Computed values

Q: What does r²SCAN+U+rVV10 give for CsMnI3 in P63/mmc?
A: The F_vib(50 K) is 11 meV atom⁻¹, the F_vib(100 K) is 0.0 meV atom⁻¹, the F_vib(200 K) is -39 meV atom⁻¹, the F_vib(298 K) is -89 meV atom⁻¹, the F_vib(600 K) is -289 meV atom⁻¹ and the F_vib(1000 K) is -614 meV atom⁻¹.

Task: estimate the r²SCAN+U result for NiGaF₆ in R3̄.
Answer: F_vib(50 K) 57 meV atom⁻¹, F_vib(100 K) 56 meV atom⁻¹, F_vib(200 K) 46 meV atom⁻¹, F_vib(298 K) 29 meV atom⁻¹, F_vib(600 K) -64 meV atom⁻¹ and F_vib(1000 K) -243 meV atom⁻¹

Q: What does r²SCAN+U give for CoIn₂GeO₆ in R3?
A: The F_vib(50 K) is 66 meV atom⁻¹, the F_vib(100 K) is 65 meV atom⁻¹, the F_vib(200 K) is 56 meV atom⁻¹, the F_vib(298 K) is 41 meV atom⁻¹, the F_vib(600 K) is -44 meV atom⁻¹ and the F_vib(1000 K) is -211 meV atom⁻¹.

Task: estimate the r²SCAN+rVV10 result for AuSb₂F₁₂ in P1̄.
Answer: F_vib(50 K) 54 meV atom⁻¹, F_vib(100 K) 51 meV atom⁻¹, F_vib(200 K) 36 meV atom⁻¹, F_vib(298 K) 13 meV atom⁻¹, F_vib(600 K) -97 meV atom⁻¹ and F_vib(1000 K) -299 meV atom⁻¹

Task: estimate the r2SCAN meta-GGA result for Pt₃Cd in Cmmm.
Answer: F_vib(50 K) 21 meV atom⁻¹, F_vib(100 K) 15 meV atom⁻¹, F_vib(200 K) -10 meV atom⁻¹, F_vib(298 K) -48 meV atom⁻¹, F_vib(600 K) -206 meV atom⁻¹ and F_vib(1000 K) -477 meV atom⁻¹

Q: What does r²SCAN+rVV10 give for hexagonal lanthanum tribromide?
A: The F_vib(50 K) is 19 meV atom⁻¹, the F_vib(100 K) is 13 meV atom⁻¹, the F_vib(200 K) is -15 meV atom⁻¹, the F_vib(298 K) is -54 meV atom⁻¹, the F_vib(600 K) is -218 meV atom⁻¹ and the F_vib(1000 K) is -496 meV atom⁻¹.

Task: estimate the r2SCAN meta-GGA result for Co₅Ge in Cmmm.
Answer: F_vib(50 K) 36 meV atom⁻¹, F_vib(100 K) 33 meV atom⁻¹, F_vib(200 K) 19 meV atom⁻¹, F_vib(298 K) -7 meV atom⁻¹, F_vib(600 K) -127 meV atom⁻¹ and F_vib(1000 K) -344 meV atom⁻¹

Q: What does r2SCAN meta-GGA give for beta-barium tetraborate?
A: The F_vib(50 K) is 117 meV atom⁻¹, the F_vib(100 K) is 116 meV atom⁻¹, the F_vib(200 K) is 112 meV atom⁻¹, the F_vib(298 K) is 103 meV atom⁻¹, the F_vib(600 K) is 51 meV atom⁻¹ and the F_vib(1000 K) is -67 meV atom⁻¹.

Q: What does r²SCAN+rVV10 give for ammonium tetrafluoroaluminate (NH₄AlF₄) in P4₂/mbc?
A: The F_vib(50 K) is 176 meV atom⁻¹, the F_vib(100 K) is 175 meV atom⁻¹, the F_vib(200 K) is 169 meV atom⁻¹, the F_vib(298 K) is 158 meV atom⁻¹, the F_vib(600 K) is 97 meV atom⁻¹ and the F_vib(1000 K) is -26 meV atom⁻¹.

Task: estimate the r2SCAN meta-GGA result for NbV₂Al in Fm3̄m.
Answer: F_vib(50 K) 43 meV atom⁻¹, F_vib(100 K) 42 meV atom⁻¹, F_vib(200 K) 30 meV atom⁻¹, F_vib(298 K) 9 meV atom⁻¹, F_vib(600 K) -97 meV atom⁻¹ and F_vib(1000 K) -296 meV atom⁻¹

Task: estimate the r2SCAN meta-GGA result for Cu₂TiS₃ in C2/m.
Answer: F_vib(50 K) 40 meV atom⁻¹, F_vib(100 K) 36 meV atom⁻¹, F_vib(200 K) 21 meV atom⁻¹, F_vib(298 K) -4 meV atom⁻¹, F_vib(600 K) -124 meV atom⁻¹ and F_vib(1000 K) -340 meV atom⁻¹

Q: What does r2SCAN meta-GGA give for CsGa₃ in I4̄m2?
A: The F_vib(50 K) is 21 meV atom⁻¹, the F_vib(100 K) is 14 meV atom⁻¹, the F_vib(200 K) is -13 meV atom⁻¹, the F_vib(298 K) is -51 meV atom⁻¹, the F_vib(600 K) is -213 meV atom⁻¹ and the F_vib(1000 K) is -488 meV atom⁻¹.

Q: What does r²SCAN+rVV10 give for Ba₂ZrTe₂S₂ in I4/mmm?
A: The F_vib(50 K) is 23 meV atom⁻¹, the F_vib(100 K) is 16 meV atom⁻¹, the F_vib(200 K) is -10 meV atom⁻¹, the F_vib(298 K) is -48 meV atom⁻¹, the F_vib(600 K) is -209 meV atom⁻¹ and the F_vib(1000 K) is -481 meV atom⁻¹.

Task: estimate the r2SCAN meta-GGA result for neodymium triperchlorate (Nd(ClO₄)₃) in P6₃/m.
Answer: F_vib(50 K) 93 meV atom⁻¹, F_vib(100 K) 91 meV atom⁻¹, F_vib(200 K) 80 meV atom⁻¹, F_vib(298 K) 62 meV atom⁻¹, F_vib(600 K) -21 meV atom⁻¹ and F_vib(1000 K) -183 meV atom⁻¹

Q: What does r2SCAN meta-GGA give for BaAu in Pnma?
A: The F_vib(50 K) is 9 meV atom⁻¹, the F_vib(100 K) is -3 meV atom⁻¹, the F_vib(200 K) is -44 meV atom⁻¹, the F_vib(298 K) is -97 meV atom⁻¹, the F_vib(600 K) is -304 meV atom⁻¹ and the F_vib(1000 K) is -639 meV atom⁻¹.

Task: estimate the r2SCAN meta-GGA result for CaBi₂RuO₈ in P2/m.
Answer: F_vib(50 K) 57 meV atom⁻¹, F_vib(100 K) 55 meV atom⁻¹, F_vib(200 K) 44 meV atom⁻¹, F_vib(298 K) 25 meV atom⁻¹, F_vib(600 K) -72 meV atom⁻¹ and F_vib(1000 K) -257 meV atom⁻¹

Task: estimate the r²SCAN+rVV10 result for pyrite-type magnesium ditelluride.
Answer: F_vib(50 K) 24 meV atom⁻¹, F_vib(100 K) 18 meV atom⁻¹, F_vib(200 K) -7 meV atom⁻¹, F_vib(298 K) -43 meV atom⁻¹, F_vib(600 K) -197 meV atom⁻¹ and F_vib(1000 K) -461 meV atom⁻¹

Task: estimate the r²SCAN+rVV10 result for Ag₂SnSeS₂ in Cmc2₁.
Answer: F_vib(50 K) 25 meV atom⁻¹, F_vib(100 K) 17 meV atom⁻¹, F_vib(200 K) -11 meV atom⁻¹, F_vib(298 K) -50 meV atom⁻¹, F_vib(600 K) -213 meV atom⁻¹ and F_vib(1000 K) -488 meV atom⁻¹

Task: estimate the r²SCAN+rVV10 result for AgInTe2 in P-4m2.
Answer: F_vib(50 K) 16 meV atom⁻¹, F_vib(100 K) 7 meV atom⁻¹, F_vib(200 K) -26 meV atom⁻¹, F_vib(298 K) -71 meV atom⁻¹, F_vib(600 K) -252 meV atom⁻¹ and F_vib(1000 K) -553 meV atom⁻¹

Task: estimate the r2SCAN meta-GGA result for Mg₂AlTaN₄ in Pmn2₁.
Answer: F_vib(50 K) 82 meV atom⁻¹, F_vib(100 K) 81 meV atom⁻¹, F_vib(200 K) 75 meV atom⁻¹, F_vib(298 K) 63 meV atom⁻¹, F_vib(600 K) -6 meV atom⁻¹ and F_vib(1000 K) -151 meV atom⁻¹

Task: estimate the r2SCAN meta-GGA result for Na3GaS3 in P21/c.
Answer: F_vib(50 K) 32 meV atom⁻¹, F_vib(100 K) 28 meV atom⁻¹, F_vib(200 K) 9 meV atom⁻¹, F_vib(298 K) -21 meV atom⁻¹, F_vib(600 K) -155 meV atom⁻¹ and F_vib(1000 K) -392 meV atom⁻¹

Q: What does r2SCAN meta-GGA give for MgSn₂O₅ in Cmcm?
A: The F_vib(50 K) is 70 meV atom⁻¹, the F_vib(100 K) is 69 meV atom⁻¹, the F_vib(200 K) is 61 meV atom⁻¹, the F_vib(298 K) is 46 meV atom⁻¹, the F_vib(600 K) is -36 meV atom⁻¹ and the F_vib(1000 K) is -199 meV atom⁻¹.

Task: estimate the r2SCAN meta-GGA result for Hg₂Zn₂OF₆ in Fd3̄m.
Answer: F_vib(50 K) 43 meV atom⁻¹, F_vib(100 K) 39 meV atom⁻¹, F_vib(200 K) 24 meV atom⁻¹, F_vib(298 K) -1 meV atom⁻¹, F_vib(600 K) -119 meV atom⁻¹ and F_vib(1000 K) -334 meV atom⁻¹

Q: What does r2SCAN meta-GGA give for Na₆ZnSn₂ in C2/m?
A: The F_vib(50 K) is 20 meV atom⁻¹, the F_vib(100 K) is 13 meV atom⁻¹, the F_vib(200 K) is -15 meV atom⁻¹, the F_vib(298 K) is -55 meV atom⁻¹, the F_vib(600 K) is -221 meV atom⁻¹ and the F_vib(1000 K) is -501 meV atom⁻¹.